Calculated properties

PET-OMat-S (machine-learned potential) gives a neutral Se vacancy in KAuSe2 (P4/mbm) (32-atom cell, from the pure elements) a defect formation enthalpy ΔHf of 1.4 eV. optB86b-vdW gives neutral interstitial H (H_i) in TiPtSe3Te (P3m1) (relative to the pure elements, supercell of 24 atoms) (remark: doubtful: it includes the strain energy of another functional's geometry) a defect formation enthalpy ΔHf of 0.9 eV. HSE06 predicts that neutral interstitial H (H_i) in zirconium aluminum oxide Zr3AlO (Cmcm) (relative to the pure elements, supercell of 30 atoms) (remark: doubtful: it includes the strain energy of another functional's geometry) has a defect formation enthalpy ΔHf of -0.6 eV. r2SCAN+rVV10 gives neutral Pd on the Te site (Pd_Te) in chromium palladium telluride CrPd5Te (P4/mmm) (relative to the pure elements, supercell of 28 atoms) (remark: not the ground state; doubtful: it includes the strain energy of another functional's geometry) a defect formation enthalpy ΔHf of 1.8 eV. r2SCAN predicts that a neutral vacant Ga site (Va_Ga) in InGaSSe (Pmn2_1) (relative to the pure elements, supercell of 32 atoms) (remark: doubtful: it includes the strain energy of another functional's geometry) has a defect formation enthalpy ΔHf of 3.5 eV. r2SCAN+D4 predicts that a neutral vacant Sr site (Va_Sr) in strontium gold arsenide SrAuAs (P6_3/mmc) (relative to the pure elements, supercell of 24 atoms) (remark: doubtful) has a defect formation enthalpy ΔHf of 4.2 eV. PBEsol gives a neutral Ti-on-Sn antisite in TiAu2Sn (P4/mmm) (32-atom cell, from the pure elements) a defect formation enthalpy ΔHf of -0.1 eV. PBEsol gives a neutral La vacancy in LiLa2SbO6 (P21/c) (40-atom cell, from the pure elements) a defect formation enthalpy ΔHf of 13.3 eV. AM05 predicts that a neutral In self-interstitial (In_i) in Ir3In7 intermetallic (Im-3m) (supercell of 40 atoms, under iridium-rich conditions) (remark: doubtful: it includes the strain energy of another functional's geometry) has a defect formation enthalpy ΔHf of 1.4 eV. vdW-DF2 predicts that a neutral Rh vacancy in BaPdRhGe2 (I-4m2) (25-atom cell, from the pure elements) (remark: doubtful: it includes the strain energy of another functional's geometry) has a defect formation enthalpy ΔHf of 1.1 eV. r2SCAN predicts that a neutral Ta vacancy (site 1 of 3) in Ta3NbTi2C6 (P3m1) (48-atom cell, from the pure elements) has a defect formation enthalpy ΔHf of 4.3 eV. PBEsol predicts that neutral Ag on the Ga site (Ag_Ga) (5-fold site) in Sr2AgZn4Ga3 intermetallic (P-4m2) (relative to the pure elements, supercell of 30 atoms) (remark: doubtful) has a defect formation enthalpy ΔHf of 0.4 eV. HSE06 predicts that a neutral vacant Ba site (Va_Ba) (next to 3 Au) in Ba8Au5Ag intermetallic (I-4) (relative to the pure elements, supercell of 28 atoms) (remark: doubtful: it includes the strain energy of another functional's geometry) has a defect formation enthalpy ΔHf of 1.0 eV. SCAN+rVV10 predicts that a neutral vacant N site (Va_N) in NaSr4B3N6 (Im-3m) (relative to the pure elements, supercell of 28 atoms) (remark: doubtful: it includes the strain energy of another functional's geometry) has a defect formation enthalpy ΔHf of 4.4 eV. rev-vdW-DF2 gives a neutral vacant Hf site (Va_Hf) in hafnium zirconium titanium nitride HfZr2TiN4 (C2/m) (relative to the pure elements, supercell of 32 atoms) (remark: doubtful: it includes the strain energy of another functional's geometry) a defect formation enthalpy ΔHf of 3.5 eV. r2SCAN predicts that a neutral vacant W site (Va_W) in tantalum tungsten selenide TaWSe4 (Pmma) (relative to the pure elements, supercell of 24 atoms) (remark: doubtful: it includes the strain energy of another functional's geometry) has a defect formation enthalpy ΔHf of 3.4 eV.